Relaxed structures from a DFT study of one N2 molecule on free-standing pristine graphene

They can include metastable forms, forms that only their symmetry keeps from distorting, and reference structures, such as a clean host or a free molecule. Many lattices were held, and may come from another functional. Learned potentials proposed many of the starting structures, and made any amorphous part.

A sheet (72 C and 2 N atoms), relaxed in r2SCAN+rVV10:
74
Lattice="14.7365 0 0 -7.3683 12.7622 0 0 0 14" pbc="T T F"
C 1.228 0.708 5.391
C 3.684 0.708 5.404
C 6.14 0.708 5.41
C 8.596 0.708 5.41
C 11.053 0.708 5.405
C 13.509 0.708 5.392
C 0 1.417 5.391
C 2.456 1.417 5.399
C 4.912 1.417 5.408
C 7.368 1.417 5.411
C 9.824 1.417 5.408
C 12.28 1.417 5.4
C 0 2.835 5.4
C 2.456 2.835 5.403
C 4.912 2.835 5.409
C 7.368 2.835 5.411
C 9.824 2.835 5.409
C 12.281 2.835 5.404
C -1.228 3.544 5.404
C 1.228 3.544 5.404
C 3.684 3.544 5.408
C 6.14 3.544 5.411
C 8.596 3.544 5.411
C 11.052 3.544 5.408
C -1.228 4.962 5.408
C 1.228 4.962 5.408
C 3.684 4.962 5.41
C 6.14 4.962 5.411
C 8.596 4.962 5.411
C 11.052 4.962 5.41
C -2.456 5.671 5.41
C 0 5.671 5.409
C 2.456 5.671 5.41
C 4.912 5.671 5.41
C 7.368 5.671 5.411
C 9.824 5.671 5.411
C -2.456 7.089 5.411
C 0 7.089 5.411
C 2.456 7.089 5.411
C 4.912 7.089 5.41
C 7.368 7.089 5.409
C 9.824 7.089 5.41
C -3.684 7.798 5.41
C -1.228 7.798 5.411
C 1.228 7.798 5.411
C 3.684 7.798 5.41
C 6.14 7.798 5.408
C 8.596 7.798 5.408
C -3.684 9.216 5.408
C -1.228 9.216 5.411
C 1.228 9.216 5.411
C 3.684 9.216 5.408
C 6.14 9.216 5.404
C 8.596 9.216 5.404
C -4.912 9.926 5.404
C -2.456 9.925 5.409
C 0 9.925 5.411
C 2.456 9.925 5.409
C 4.912 9.925 5.405
C 7.368 9.925 5.4
C -4.912 11.343 5.399
C -2.456 11.343 5.408
C 0 11.343 5.411
C 2.456 11.343 5.409
C 4.912 11.343 5.401
C 7.368 11.343 5.392
C -6.14 12.052 5.392
C -3.684 12.052 5.404
C -1.228 12.052 5.41
C 1.228 12.052 5.41
C 3.684 12.052 5.405
C 6.14 12.052 5.393
N 14.311 0.322 8.601
N -6.88 12.474 8.609

A sheet (72 C and 2 N atoms), relaxed in r2SCAN+rVV10:
74
Lattice="14.7365 0 0 -7.3683 12.7622 0 0 0 14" pbc="T T F"
C 1.227 0.71 5.38
C 3.683 0.71 5.39
C 6.139 0.71 5.394
C 8.595 0.71 5.394
C 11.051 0.71 5.39
C 13.507 0.71 5.379
C -0.001 1.419 5.379
C 2.455 1.419 5.386
C 4.911 1.419 5.393
C 7.367 1.419 5.395
C 9.823 1.419 5.393
C 12.279 1.419 5.386
C -0.001 2.837 5.385
C 2.455 2.837 5.389
C 4.911 2.837 5.393
C 7.367 2.837 5.394
C 9.823 2.837 5.393
C 12.279 2.837 5.389
C -1.23 3.547 5.389
C 1.227 3.547 5.389
C 3.683 3.546 5.392
C 6.139 3.546 5.394
C 8.595 3.546 5.394
C 11.051 3.546 5.392
C -1.229 4.964 5.392
C 1.227 4.964 5.392
C 3.683 4.964 5.393
C 6.139 4.964 5.394
C 8.595 4.964 5.394
C 11.051 4.964 5.393
C -2.458 5.673 5.393
C -0.001 5.673 5.392
C 2.455 5.673 5.393
C 4.911 5.673 5.394
C 7.367 5.673 5.394
C 9.823 5.673 5.394
C -2.457 7.091 5.394
C -0.001 7.091 5.394
C 2.455 7.091 5.394
C 4.911 7.091 5.394
C 7.367 7.091 5.393
C 9.823 7.091 5.394
C -3.686 7.801 5.394
C -1.229 7.801 5.394
C 1.227 7.801 5.394
C 3.683 7.801 5.394
C 6.139 7.801 5.393
C 8.595 7.801 5.393
C -3.685 9.218 5.393
C -1.229 9.219 5.394
C 1.227 9.219 5.394
C 3.683 9.218 5.393
C 6.139 9.218 5.39
C 8.595 9.218 5.39
C -4.914 9.928 5.39
C -2.458 9.928 5.394
C -0.001 9.928 5.395
C 2.455 9.928 5.394
C 4.911 9.928 5.39
C 7.367 9.928 5.387
C -4.913 11.346 5.388
C -2.457 11.346 5.393
C -0.001 11.346 5.395
C 2.455 11.346 5.393
C 4.911 11.346 5.387
C 7.367 11.346 5.381
C -6.142 12.055 5.381
C -3.686 12.055 5.39
C -1.229 12.055 5.394
C 1.227 12.055 5.394
C 3.683 12.055 5.39
C 6.139 12.055 5.38
N 14.174 0.039 8.583
N 0.536 0.059 8.621

A sheet (72 C and 2 N atoms), relaxed in r2SCAN+rVV10:
74
Lattice="14.7365 0 0 -7.3683 12.7622 0 0 0 14" pbc="T T F"
N 0.773 0.007 5.918
N 13.964 0.006 5.918
C 1.156 1.128 6.69
C 13.581 1.129 6.688
C -6.211 11.638 6.675
C 6.213 11.638 6.677
C 0 1.803 7.047
C 7.369 10.959 7.025
C 2.418 1.521 7.129
C 12.319 1.522 7.127
C -4.95 11.243 7.114
C 4.951 11.243 7.116
C -3.728 12.048 7.15
C 3.64 0.716 7.156
C 11.097 0.716 7.155
C 3.729 12.049 7.151
C 6.123 0.709 7.387
C 8.614 0.709 7.387
C 4.878 1.414 7.377
C 9.859 1.414 7.375
C -2.49 11.349 7.369
C 2.491 11.35 7.37
C -1.245 12.055 7.384
C 1.246 12.055 7.385
C 7.369 1.412 7.468
C 0 11.351 7.463
C 4.896 2.824 7.613
C 7.368 2.814 7.643
C 9.841 2.825 7.612
C 2.44 2.887 7.601
C 12.297 2.887 7.6
C 7.369 9.734 7.632
C -4.928 9.875 7.582
C -2.472 9.938 7.603
C 0.001 9.949 7.636
C 2.473 9.939 7.604
C 4.929 9.876 7.583
C 0 3.027 7.658
C 6.13 3.514 7.75
C 8.607 3.514 7.749
C -3.694 9.213 7.748
C -1.238 9.249 7.742
C 1.239 9.249 7.743
C 3.695 9.213 7.749
C 3.674 3.55 7.762
C 11.063 3.55 7.761
C -1.246 3.636 7.82
C 1.247 3.636 7.821
C 6.122 9.126 7.799
C 8.615 9.126 7.799
C 6.133 4.922 7.953
C 8.604 4.922 7.952
C -1.239 5.027 8.04
C 1.24 5.027 8.04
C 3.677 4.954 7.976
C 11.06 4.954 7.976
C 4.909 5.64 8.022
C 7.369 5.622 8.025
C 9.829 5.64 8.022
C -2.46 7.124 8.021
C 0 7.142 8.027
C 2.46 7.124 8.021
C 4.903 7.058 8.044
C 9.834 7.057 8.044
C 6.129 7.736 8.025
C 8.608 7.736 8.025
C -3.691 7.809 7.968
C -1.235 7.841 7.95
C 1.236 7.841 7.95
C 3.692 7.809 7.968
C -2.465 5.706 8.052
C 0 5.728 8.082
C 2.466 5.706 8.051
C 7.369 7.036 8.071

A sheet (72 C and 2 N atoms), relaxed in r2SCAN+rVV10:
74
Lattice="14.7365 0 0 -7.3683 12.7622 0 0 0 14" pbc="T T F"
N 0.639 -0.001 5.407
N 14.277 0.024 5.385
C 1.225 0.699 8.615
C 3.681 0.699 8.602
C 6.137 0.699 8.596
C 8.593 0.699 8.595
C 11.049 0.699 8.6
C 13.505 0.699 8.611
C -0.003 1.408 8.614
C 2.453 1.408 8.607
C 4.909 1.408 8.598
C 7.365 1.408 8.595
C 9.821 1.408 8.597
C 12.277 1.408 8.604
C -0.003 2.826 8.606
C 2.453 2.826 8.603
C 4.909 2.826 8.598
C 7.365 2.826 8.595
C 9.821 2.826 8.596
C 12.277 2.826 8.601
C -1.232 3.535 8.602
C 1.224 3.535 8.602
C 3.681 3.535 8.599
C 6.137 3.535 8.596
C 8.593 3.535 8.595
C 11.049 3.535 8.597
C -1.231 4.953 8.598
C 1.225 4.953 8.599
C 3.681 4.953 8.597
C 6.137 4.953 8.596
C 8.593 4.953 8.596
C 11.049 4.953 8.596
C -2.46 5.662 8.597
C -0.003 5.662 8.598
C 2.453 5.662 8.597
C 4.909 5.662 8.596
C 7.365 5.662 8.596
C 9.821 5.662 8.596
C -2.459 7.08 8.596
C -0.003 7.08 8.596
C 2.453 7.08 8.596
C 4.909 7.08 8.597
C 7.365 7.08 8.598
C 9.821 7.08 8.597
C -3.688 7.789 8.597
C -1.232 7.789 8.596
C 1.225 7.789 8.596
C 3.681 7.789 8.596
C 6.137 7.789 8.598
C 8.593 7.789 8.599
C -3.687 9.207 8.599
C -1.231 9.207 8.596
C 1.225 9.207 8.595
C 3.681 9.207 8.597
C 6.137 9.207 8.601
C 8.593 9.207 8.602
C -4.916 9.917 8.602
C -2.46 9.917 8.598
C -0.003 9.917 8.595
C 2.453 9.917 8.596
C 4.909 9.917 8.601
C 7.365 9.916 8.605
C -4.916 11.334 8.606
C -2.459 11.334 8.598
C -0.003 11.334 8.595
C 2.453 11.334 8.597
C 4.909 11.334 8.604
C 7.365 11.334 8.613
C -6.144 12.043 8.614
C -3.688 12.044 8.602
C -1.232 12.044 8.596
C 1.225 12.044 8.595
C 3.681 12.044 8.6
C 6.137 12.043 8.611
